DFT results

r2SCAN+rVV10 run on NH2/NH-terminated amorphous Si3N4 (4.3 NH2/nm², 4.3 NH/nm²), reaction RuCpEt(CO)2 → RuC9H10O2* (in which the surface's Si-N bond parts; RuCpEt(CO)2 = dicarbonyl(cyclopentadienyl)(ethyl)ruthenium) at a full inhibitor layer of acetic acid (bound by AcOH + NH2* → C2H3O2* + NH3; 4.3 per nm²), less one molecule per cell,, simulation cell cross-section 1.16 nm² (remark: not checked against measurements; its edge-sharing tetrahedra may be unusually reactive; one patch of a glass that a learned potential made; the slab has a lower form) finished: TS energy relative to separated reactants = 0.60 eV, E_a from the adsorbed state = 1.46 eV, increase in TS energy caused by the inhibitor, relative to the uninhibited surface, each at its best site = 0.24 eV, final-state energy with products adsorbed, relative to reactants at infinite separation = -0.85 eV
rev-vdW-DF2//r2SCAN+rVV10 run on pristine Cu(111), reaction [C4H9S]* + HfCp(NMe2)3 → NMe2* + [C4H9S]Hf(C5H5)(NMe2)2* (HfCp(NMe2)3 = (cyclopentadienyl)tris(dimethylamido)hafnium) at a full inhibitor layer of diethyl sulfide (bound by Et2S → C4H9S* + ½ H2; 2.7 per nm²), less one molecule per cell,, simulation cell cross-section 1.48 nm² (remark: not checked against measurements; an unconfirmed saddle) finished: TS energy relative to separated reactants = 1.33 eV, E_a from the adsorbed state = 2.13 eV
r2SCAN+rVV10 run on pristine W(110), reaction MoF6 → MoF5* + F* at a full inhibitor layer of trimethoxy(propyl)silane (bound by Si(nPr)(OMe)3 → SiC5H13O2* + CH2O* + ½ H2; 2.0 per nm²), less one molecule per cell,, simulation cell cross-section 1.48 nm² (remark: not checked against measurements; from a constrained structure, not a true saddle; other bonds change too; the reference layer relaxed to a lower form) finished: TS energy relative to separated reactants = -4.06 eV, E_a from the adsorbed state = 0.12 eV, increase in TS energy caused by the inhibitor, relative to the uninhibited surface, each at its best site = -0.82 eV
HSE06-D3(BJ)//r2SCAN+rVV10 run on wurtzite CoO(0001) with 5.7 bridging OH per nm² (a model of cobalt's native oxide), reaction MoCl5 → MoCl4* + Cl* at a full inhibitor layer of butanethiol (bound by BuSH + OH* → C4H9S* + H2O; 5.7 per nm²), 1.40 nm² cell (remark: not checked against measurements; a higher saddle may lie on the way; a surface atom is drawn up, over an unknown barrier; from a constrained structure, not a true saddle; its electronic state is in doubt; the top may be a constrained point on the way into the layer) finished: TS energy relative to separated reactants = 1.81 eV, increase in TS energy caused by the inhibitor, relative to the uninhibited surface, each at its best site = 6.04 eV
rev-vdW-DF2//r2SCAN+rVV10 run on pristine Mo(110), reaction GaCl3 → GaCl2* + Cl* at a full inhibitor layer of butanethiol (bound by BuSH → C4H9S* + ½ H2; 5.9 per nm²), simulation cell cross-section 1.54 nm² (remark: not checked against measurements; other bonds change too; the inhibitors move aside, over an unknown barrier; the top may be a constrained point on the way into the layer) finished: TS energy relative to separated reactants = 1.32 eV
HSE06-D3(BJ)//r2SCAN+rVV10 run on amorphous SiO2 film surface with an areal OH density of 4.1/nm², reaction Mo(CO)6 → Mo(CO)5* + CO at a full inhibitor layer of bis(dimethylamino)dimethylsilane (bound by SiMe2(NMe2)2 + H* → SiC4H12N* + C2H7N; 2.1 per nm²), less one molecule per cell,, simulation cell cross-section 1.45 nm² (remark: not checked against measurements; one patch of a glass that a learned potential made; the reference layer relaxed to a lower form; the slab has a lower form) finished: TS energy relative to separated reactants = 0.77 eV, E_a from the adsorbed state = 1.46 eV, increase in TS energy caused by the inhibitor, relative to the uninhibited surface, each at its best site = 0.52 eV, final-state energy with products adsorbed, relative to reactants at infinite separation = 0.61 eV, overall energy change of reaction from isolated reactants to isolated products = 0.81 eV
rev-vdW-DF2//r2SCAN+rVV10 run on pristine Ru(0001), reaction Ru(chd)(CO)3 → Ru(chd)(CO)2* + CO* (Ru(chd)(CO)3 = tricarbonyl(1,3-cyclohexadiene)ruthenium) at a full inhibitor layer of aniline (bound by aniline → C6H6N* + ½ H2; 1.9 per nm²), less one molecule per cell,, simulation cell cross-section 1.57 nm² (remark: not checked against measurements) finished: TS energy relative to separated reactants = -3.77 eV, E_a from the adsorbed state = 0.07 eV, increase in TS energy caused by the inhibitor, relative to the uninhibited surface, each at its best site = -0.33 eV, final-state energy with products adsorbed, relative to reactants at infinite separation = -4.27 eV
r2SCAN+rVV10 run on TiN (100), bare, reaction MoOCl4 → MoOCl3* + Cl* at a full inhibitor layer of ethanol (bound by EtOH → C2H5O* + ½ H2; 6.7 per nm²), simulation cell cross-section 1.78 nm² (remark: not checked against measurements) finished: TS energy relative to separated reactants = -1.12 eV, increase in TS energy caused by the inhibitor, relative to the uninhibited surface, each at its best site = 4.34 eV
HSE06-D3(BJ)//r2SCAN+rVV10 run on amorphous HfO2 film surface with an areal OH density of 6.7/nm², reaction [C6H13S]* + HfCp(NMe2)3 → NMe2* + [C6H13S]Hf(C5H5)(NMe2)2 (HfCp(NMe2)3 = (cyclopentadienyl)tris(dimethylamido)hafnium) at a full inhibitor layer of hexanethiol (bound by HexSH + OH* → C6H13S* + H2O; 4.2 per nm²), less one molecule per cell,, simulation cell cross-section 1.19 nm² (remark: not checked against measurements; from a constrained structure, not a true saddle; one patch of a glass that a learned potential made) finished: TS energy relative to separated reactants = 0.77 eV, E_a from the adsorbed state = 1.70 eV
ωB97M-V//r2SCAN+rVV10 with a CCSD(T) cluster correction run on Si0.5Ge0.5(100)-(2×1), with one H on each dimer atom, reaction Ge-H* + GeH4 → Ge-GeH3* + H2, 1.22 nm² cell (remark: r2SCAN+rVV10 missed its lab check on barriers; one random arrangement of the alloy) finished: TS energy relative to separated reactants = 2.19 eV
HSE06-D3(BJ)//r2SCAN+rVV10 run on amorphous Al2O3 film surface with an areal OH density of 7.2/nm², reaction [C6H6N]* + GaMe3 → Me* + [C6H6N]GaMe2 (GaMe3 = trimethylgallium) at a full inhibitor layer of aniline (bound by aniline + OH* → C6H6N* + H2O; 4.5 per nm²), simulation cell cross-section 1.11 nm² (remark: not checked against measurements; from a constrained structure, not a true saddle; one patch of a glass that a learned potential made; the slab has a lower form) finished: TS energy relative to separated reactants = 2.22 eV, E_a from the adsorbed state = 2.66 eV
PBE0-D3(BJ) on r2SCAN+rVV10 geometries run on non-crystalline Hf2Si2O5N2, reaction Hf-N + NH3 → Hf-NH2 + H-N of one molecule with one Hf-N bond, at one Hf–N bond taken as typical, 2 Å long and at 100° and 139° to the leaving atom's other bonds, attacked Hf coordinated to 5 O and 1 N, leaving N to 2 Si and 1 Hf (remark: barely checked against measurements; a learned potential made the glass; other bonds change too; probably about 0.2 eV too low, to judge by coupled cluster on molecules; the search is unsure in glasses with a metal; the attacked bond doesn't fully break; a higher saddle may lie on the way) finished: transition state energy E_TS (referenced to the free gas and pristine glass) = 1.66 eV
r2SCAN+rVV10 run on amorphous TiO2 film surface with an areal OH density of 4.1/nm², reaction O-H* + Mo(NMe2)4 → O-Mo(NMe2)3* + HNMe2 (Mo(NMe2)4 = tetrakis(dimethylamido)molybdenum), simulation cell cross-section 1.46 nm² (remark: this method missed its lab check on barriers; a lower path may exist; one patch of a glass that a learned potential made) finished: TS energy relative to separated reactants = -1.84 eV
r2SCAN+rVV10 run on hydrogenated amorphous silicon (a-Si:H) containing 10% hydrogen (H12Si108 supercell), reaction Si-Si + NH3 → Si-NH2 + H-Si of one molecule with one Si-Si bond, selected typical bond: 2.36 Å, target Si coordination: 4 Si, leaving Si coordination: 4 Si, angles to the bond at the leaving atom: 88°, 102°, 111° (remark: barely checked against measurements; a learned potential made the glass; other bonds change too; some cells of the glass have a lower form; probably about 0.2 eV too low, to judge by coupled cluster on molecules; a higher saddle may lie on the way) finished: transition state energy E_TS (referenced to the free gas and pristine glass) = 3.32 eV
rev-vdW-DF2//r2SCAN+rVV10 run on bare C54-TiSi2(001), reaction Ru(tmm)(CO)3 → Ru(tmm)(CO)2* + CO* (Ru(tmm)(CO)3 = tricarbonyl(trimethylenemethane)ruthenium) at a full inhibitor layer of butylphosphonic acid (bound by BuPO3H2 → PC4H10O3* + H*; 3.8 per nm²), less one molecule per cell,, 1.57 nm² cell (remark: not checked against measurements; a surface atom is drawn up, over an unknown barrier; from a constrained structure, not a true saddle; the slab has a lower form) finished: TS energy relative to separated reactants = 1.22 eV, E_a from the adsorbed state = 1.87 eV, increase in TS energy caused by the inhibitor, relative to the uninhibited surface, each at its best site = 3.48 eV
rev-vdW-DF2//r2SCAN+rVV10 run on amorphous RuO2 film on Ru(0001) bearing 3.8 OH/nm² (model of the native oxide on Ru), reaction Ru(EtCp)2 → C14H17Ru* + H* (by C-H scission, on the surface's metal atoms; Ru(EtCp)2 = bis(ethylcyclopentadienyl)ruthenium) at a full inhibitor layer of (dimethylamino)trimethylsilane (bound by SiMe3(NMe2) + H* → SiC3H9* + C2H7N; 2.5 per nm²), less one molecule per cell,, simulation cell cross-section 1.57 nm² (remark: not checked against measurements; from a constrained structure, not a true saddle; its electronic state is in doubt; one patch of a glass that a learned potential made) finished: TS energy relative to separated reactants = 0.18 eV, E_a from the adsorbed state = 0.94 eV, increase in TS energy caused by the inhibitor, relative to the uninhibited surface, each at its best site = -0.01 eV